Computed values

trigonal ordered WS0.75Te1.25 (space group P3m1, No. 156), neutral S-site vacancy (site 2 of 3), 48-atom cell; rVV10; average outward displacement of the defect's nearest neighbors -0.059 Å; max. displacement of host atoms 0.060 Å
trigonal Al6P5As (space group P3m1, No. 156), neutral Al-site vacancy (site 3 of 6), 48-atom cell; PBEsol; average outward displacement of the defect's nearest neighbors -0.167 Å; max. displacement of host atoms 0.197 Å
Al6N5P (space group P3m1), neutral N vacancy (site 2 of 5), 36-atom cell; PBEsol; average outward displacement of the defect's nearest neighbors -0.032 Å; max. displacement of host atoms 0.134 Å
rhombohedral magnesium gallium oxide (space group R3m, No. 160), neutral O-site vacancy (site 2 of 4), 28-atom cell; PBEsol; average outward displacement of the defect's nearest neighbors -0.062 Å; max. displacement of host atoms 0.526 Å
6R-tantalum disulphide, neutral Ta-site vacancy (site 1 of 2), 24-atom cell; r2SCAN+rVV10; average outward displacement of the defect's nearest neighbors -0.061 Å; max. displacement of host atoms 0.109 Å
Hf2CSn MAX phase, neutral Hf-site vacancy, 32-atom cell; PBE; average outward displacement of the defect's nearest neighbors 0.100 Å; max. displacement of host atoms 0.100 Å
lacunar spinel GaTa4Se8, neutral Se-site vacancy (3-fold site), 26-atom cell; PBEsol; average outward displacement of the defect's nearest neighbors -0.162 Å; max. displacement of host atoms 0.166 Å
cubic Mn2FeSi (space group Fm-3m, No. 225), neutral Si-site vacancy, 32-atom cell; PBEsol (remark: not the ground state); average outward displacement of the defect's nearest neighbors -0.090 Å; max. displacement of host atoms 0.090 Å
orthorhombic Sn2Si5Ge7 (space group Imm2, No. 44), neutral Si-on-Sn antisite, 28-atom cell; PBEsol; average outward displacement of the defect's nearest neighbors -0.169 Å; max. displacement of host atoms 0.190 Å
monoclinic ordered Hf0.5Ti0.5GeTe4 (space group Cm, No. 8), neutral Te-site vacancy (site 1 of 8), 36-atom cell; rVV10; average outward displacement of the defect's nearest neighbors -0.488 Å; max. displacement of host atoms 1.661 Å
tetragonal RhPb2 (space group I4/mcm, No. 140), neutral Pb-on-Rh antisite, 24-atom cell; PBE; average outward displacement of the defect's nearest neighbors 0.142 Å; max. displacement of host atoms 0.178 Å
Cd2SSe (space group P-4m2), neutral Se vacancy, 32-atom cell; r2SCAN; average outward displacement of the defect's nearest neighbors -0.462 Å; max. displacement of host atoms 0.463 Å
AlB2-type tantalum diboride, neutral Ta-site vacancy, 24-atom cell; r2SCAN; average outward displacement of the defect's nearest neighbors -0.046 Å; max. displacement of host atoms 0.047 Å
tetragonal Sr2RuNbO6 (space group I4/m, No. 87), neutral Nb-on-Sr antisite, 30-atom cell; PBEsol; average outward displacement of the defect's nearest neighbors -0.090 Å; max. displacement of host atoms 1.038 Å
rhombohedral ZnSnBi2 (space group R3m, No. 160), neutral Sn-site vacancy, 28-atom cell; PBE; average outward displacement of the defect's nearest neighbors -0.657 Å; max. displacement of host atoms 1.236 Å
tetragonal NaZnAs (space group P4/nmm, No. 129), neutral Zn-site vacancy, 24-atom cell; r2SCAN; average outward displacement of the defect's nearest neighbors 0.007 Å; max. displacement of host atoms 0.151 Å